Simulation summary

tetragonal Al<sub>2</sub>CuCo [P4mm]
functional: DFT-PBE
electronic DOS in a window of about ±0.2 eV centered on the Fermi energy: 0.400 states/eV per atom
mean Fermi speed: 4.878 10⁵ m/s
spin polarization near the Fermi level: 1.02 %
largest atomic spin magnetic moment: 0.688 μ_B

rhombohedral Ga<sub>2</sub>In<sub>2</sub>NSb<sub>3</sub> [R3m]
functional: revPBE
electronic DOS in a window of about ±0.2 eV centered on the Fermi energy: 0.181 states/eV per atom

cubic PdFe<sub>3</sub>N [Pm-3m]
functional: LAK
electronic DOS in a window of about ±0.2 eV centered on the Fermi energy: 0.560 states/eV per atom
spin polarization near the Fermi level: -87.70 %
largest atomic spin magnetic moment: 3.017 μ_B

orthorhombic Tl<sub>2</sub>Hf<sub>3</sub>Mg<sub>3</sub> [Amm2]
functional: DFT (LDA)
electronic DOS in a window of about ±0.2 eV centered on the Fermi energy: 0.625 states/eV per atom

Lu3NiGa5 [P-62m], +1% uniaxial strain along [0001], other dimensions held
functional: DFT-PBE
electronic DOS in a window of about ±0.2 eV centered on the Fermi energy: 0.274 states/eV per atom
energy difference ΔE with respect to the unstrained lattice: 0.893 meV atom⁻¹
σ<sub>uniaxial</sub> (tensile > 0): 1.640 GPa

cubic GaInK<sub>2</sub>Cl<sub>6</sub> [Fm-3m], at the lattice parameters of K<sub>2</sub>AuGaCl<sub>6</sub>
functional: PBE+D4
remark: doubtful
electronic DOS in a window of about ±0.2 eV centered on the Fermi energy: 0.046 states/eV per atom

monoclinic Pt<sub>2</sub>GeSi [P2<sub>1</sub>/m]
functional: LDA (VWN)
electronic DOS in a window of about ±0.2 eV centered on the Fermi energy: 0.263 states/eV per atom

rhombohedral AlZn [R-3m], +3% (0001) biaxial strain, out-of-plane dimension fixed
functional: WC
electronic DOS in a window of about ±0.2 eV centered on the Fermi energy: 0.335 states/eV per atom
mean Fermi speed: 13.96 10⁵ m/s